Calculated properties

rhombohedral TiVMoC2 (R3m) by GGA-PBE => calculated Eg 0.00 eV
NaSbN2 (R-3m) by PW91+SOC => calculated Eg 1.73 eV
trigonal magnesium antimonide, at p = 3 GPa by revTPSS (remark: doubtful: the gap is so narrow that the bands may be crossed or inverted) => calculated Eg 0.13 eV [expt.: Mg3Sb2 (hexagonal, P-3m1) at ambient pressure: band gap 0.82 eV]
rock-salt strontium selenide, +6.75% [001]/[110] shear strain by GW (G0W0@PBEsol) => calculated Eg 3.25 eV [expt.: unstrained SrSe (NaCl type, Fm-3m): band gap 3.81 eV (single crystal, 2 K, indirect, X conduction band to Gamma valence band)]
antifluorite Li2Se (Fm-3m), +1.5% biaxial strain in the (001) plane by GW (G0W0@PBEsol) => calculated Eg 4.25 eV
trigonal GaBNP (P3m1) by r²SCAN => calculated Eg 0.75 eV
aluminum nitride (AlN), (0001) in-plane biaxial strain of +1.2% by HSE => calculated Eg 5.23 eV [expt.: unstrained AlN (wurtzite, P63mc): band gap 6.2 eV (298 K)]
In3NP2 (P3m1) by B3LYP => calculated Eg 0.43 eV
zinc(II) oxide (ZnO) by GW (G0W0@PBE) => calculated Eg 1.96 eV [expt.: band gap 3.3 eV (adamantine, 300 K)]
HgZnS2 (P63mc) by HSE06@PBE => calculated Eg 1.47 eV
rock-salt scandium antimonide (Fm-3m) by HSE => calculated Eg 0.00 eV
B2 AgCd by GGA-PBEsol => calculated Eg 0.00 eV [expt.: band gap 0 eV (metallic, no gap)]